At the r²SCAN level, Mn4Si3C [P-43m] shows a net moment of 1.4 μB/atom.
At the r2SCAN+U level, trirutile-type Li2MoF6 shows a density of 3.74 g/cm³ and an energy above competing phases of -41 meV/atom.
According to r²SCAN, NaPO3 [R32] has a net moment of 0.0 μB/atom.
According to a learned potential, on a structure that the potential relaxed and DFT didn't, Ba3BiO3Br3 [R3m] has a volume by a learned potential, on a structure that it relaxed and DFT didn't of 28.01 Å³ per atom, a formation energy by a learned potential, on a structure that it relaxed and DFT didn't of -2.459 eV per atom and an energy above rivals by a learned potential, on a structure that it relaxed and DFT didn't of 36 meV per atom.
At the r²SCAN level, Tl3(BF4)F2 [P-421m] shows a net moment of 0.0 μB/atom.
At the r2SCAN+U level, Li10Fe9O19 [P-1] shows a largest atomic moment of 3.94 μB, a magnetisation of 0.00 T and a lead of parallel spins over the best other order of -122 meV per magnetic atom.
According to r²SCAN, KCuF4 [P4/mbm] has a density of 3.60 g/cm³, an energy above competing phases of -8 meV/atom and a cohesive energy of 3.57 eV/atom.
According to r2SCAN+rVV10, Cs2MnCrCl6 [I4/mmm] has a largest atomic moment of 4.33 μB, a magnetisation of 0.00 T and a lead of parallel spins over the best other order of -7 meV per magnetic atom.
According to r²SCAN, CsRhO2 [C2/m] has a density of 4.75 g/cm³, an energy above competing phases of -32 meV/atom and a cohesive energy of 4.07 eV/atom.
According to r²SCAN, CaReF6 [Fm-3m] has a calculated band gap of 2.6 eV.
At the GGA-PBE level, ordered Cs0.5Rb0.5Cl [Fm-3m] shows a net moment of 0.0 μB/atom.
According to r²SCAN, K3Ni4F12 [Im-3m] has a calculated band gap of 0.0 eV.